Simulation summary

PdAs2 [C2/c] was studied in r2SCAN, where its magnetic moment equals 0.00 μB/atom.
RbBi2F7 [Cmm2] was studied in PBE0, where its volume equals 18.7 Å³/atom.
CeFeSi2 [P21/m] (treated as non-magnetic) was studied in r2SCAN, where its formation energy equals -0.58 eV/atom.
Nb2GaC MAX phase [P63/mmc] was studied in PBEsol, where its resistivity at 300 K of a square wire 8 nm wide equals 27.1 μΩ cm.
Within G₀W₀@r2SCAN, K3NaAu2P2 [Pm] (start: r²SCAN) is found to have a least direct gap by G0W0 from r2SCAN of 1.71 eV and an excess of the least direct gap over the band gap by G0W0 from r2SCAN of 0.12 eV.
Ti3Mo3Al2 [R32] was studied in r2SCAN+rVV10, from the Fermi surface, where its mean plasma frequency equals 2.68 eV.
Co3NbO6 [R3] was studied in r2SCAN+rVV10, where its magnetic moment equals 0.00 μB/atom.
AsPSe3 [R3] (gap: HSE06, wavelength: 589, thickness: 50) was studied in r2SCAN, where its calculated Kane energy of the transition across the least direct gap equals 0.43 eV.
CaMgAsI [P3m1] was studied in HSE06+D3, where its magnetic moment equals 0.00 μB/atom.
Ni3SnSbS2 [R-3m] was studied in PBEsol, where its phonon-limited resistivity at 300 K along the best direction equals 15.13 μΩ cm, its ratio of the highest to the lowest resistivity by direction equals 2.16, its phonon-limited resistivity at 77 K by Ziman's formula equals 3.16 μΩ cm, its rise of the phonon-limited resistivity with temperature at 300 K equals 0.36 % per K, its Drude lifetime of the electrons at 300 K equals 16.0 fs and its plasma energy in PBEsol equals 4.07 eV.
Tl2BaSnSe4 [I-42m] was studied in r2SCAN, where its magnetic moment equals 0.00 μB/atom.
SrCu2Si [P63/mmc] was studied in r2SCAN, where its volume equals 19.5 Å³/atom.
Within PBEsol, harmonic, RuRhSb2 [P21/m] (element: Sb) is found to have a root-mean-square displacement of Sb along one axis at 298 K by PBEsol of 0.065 Å.
Sc2AlSi2 [P4/mbm] was studied in PBEsol, Reuss's bound at 300 K, where its Reuss bulk modulus at 300 K by PBEsol equals 103 GPa.
Within r2SCAN, Reuss's bound at 300 K, La4Ge3 [I-43d] is found to have a Reuss bulk modulus at 300 K by r2SCAN of 50 GPa.
Within r2SCAN, LiNdTi2O6 [R3] is found to have a volume of 11.2 Å³/atom.